At the HSE06 ΔSCF on r2SCAN+rVV10 geometries level, a surface Ga atom (bonded to 3 As, and to Cl of the adsorbate; 0.3 Å below the adsorbate-free surface's top heavy atom) beside the adsorbed product of the step MoO2Cl2 → MoO2Cl* + Cl* on clean (110) surface of GaAs (adsorbed at an areal density of 0.74/nm²) (remark: its lab check passed, but had no case like this; its calibration, in a metal, may not carry over; the product may have lower forms) shows a core-level Ga 2p3/2 binding energy (from the vacuum level of the adsorbate-free surface, calibrated to one measured line) of 1122.11 eV.